HSE run on N on O's site near the interface of amorphous HfO2 on amorphous InGa3Zn2O8, 1.5 Å into the amorphous InGa3Zn2O8 from interface 1, at a site bonded to 2 Ga + 1 Hf (remark: one site in one model; the glass itself may hold the carrier; a nearby site is lower; a lower state of another sort isn't counted; includes a wider rearrangement of the stack; not converged with the cell's size; an unsure charge correction; this method missed its lab check) finished: (+3/+1) charge transition level above the VBM of amorphous InGa3Zn2O8 = 2.62 eV, (+3/+1) charge transition level below the CBM of amorphous InGa3Zn2O8 = 0.24 eV, (+3/+1) charge transition level above the VBM of amorphous HfO2 = 2.11 eV, (+3/+1) charge transition level below the CBM of amorphous HfO2 = 3.45 eV